First-principles data

HSE06+SOC predicts that Zn5Te4S (Imm2) has a ratio of electrical conductivity to relaxation time at 900 K without doping of 4.4e-05 ×10¹⁸ per Ω m s.

r2SCAN+SOC predicts that hole carriers in CuTaS3 (Pnma) (remark: The undoped crystal's own electrons and holes change the coefficient by 10 μV/K or more up to 10¹⁹ per cm³ at 600 K and up to 10²⁰ at 900 K, and the second set's often at heavier doping and lower temperature too. Those values, of which some even have their sign reversed, hang on the gap, and on giving electrons and holes the same relaxation time. r2SCAN usually makes a gap too narrow. HSE06 gives these bands a gap of 1.15 eV) has a S at carrier concentration 1e+18 cm⁻³ and T = 600 K of 250 uV/K, a S at carrier concentration 1e+19 cm⁻³ and T = 600 K of 506 uV/K, a S at carrier concentration 1e+20 cm⁻³ and T = 600 K of 325 uV/K and a S at carrier concentration 1e+21 cm⁻³ and T = 600 K of 140 uV/K.

r2SCAN+U predicts that FeAuF6 (R-3) has a centroid of the Fe-projected phonon DOS of 275 cm^-1, a centroid of the Au-projected phonon DOS of 139 cm^-1 and a centroid of the F-projected phonon DOS of 284 cm^-1.

DFT (r2SCAN) gives Al5As2PSe3 (Pmm2) (remark: signs depend on the cell's orientation) a piezoelectric strain tensor component d15 of 2.4 pC/N, a piezoelectric strain tensor component d24 of 5.0 pC/N, a piezoelectric strain tensor component d31 of 0.4 pC/N, a piezoelectric strain tensor component d32 of 0.6 pC/N and a piezoelectric strain tensor component d33 of -0.3 pC/N.